When an ordered alloy with Ga on 1 of 4 Al sites in aluminum nitride (AlN) (P6$_3$mc) (wurtzite, charge-neutral Al$_3$GaN$_4$ supercell, space group P3m1, Ga occupying entire (0001) planes, uniaxial tension along [0001], other stress components relaxed) is calculated with r²SCAN, the volume change at 15% tensile strain is 12.2 %, the volume change at 16.2% tensile strain is 13.5 % and the volume change at 17.5% tensile strain is 15.0 %.
When an ordered alloy with Si on 1 of 2 Ge sites in germanium (Ge) (Fd$\bar{3}$m) (neutral GeSi supercell, space group F$\bar{4}$3m, (111)[11$\bar{2}$] shear, all other stress components relaxed) is calculated with r²SCAN, the ΔV/V$_0$ at shear strain γ = 21% is -1.1 %, the ΔV/V$_0$ at shear strain γ = 24.5% is -1.6 %, the ΔV/V$_0$ at shear strain γ = 28% is -2.2 %, the ΔV/V$_0$ at shear strain γ = 31.5% is -2.9 %, the ΔV/V$_0$ at shear strain γ = 35% is -3.6 % and the ΔV/V$_0$ at shear strain γ = 38.5% is -4.4 %.